Calculated properties

Pt<sub>3</sub>TeSe<sub>5</sub> [P31m, no. 157] by LDA -> calculated E<sub>g</sub> 0.00 eV
SnWS<sub>4</sub> [P-6m2, no. 187] by PBE0 (remark: doubtful: the step to a band edge, which was taken from another method's bands, may not hold here) -> calculated E<sub>g</sub> 1.10 eV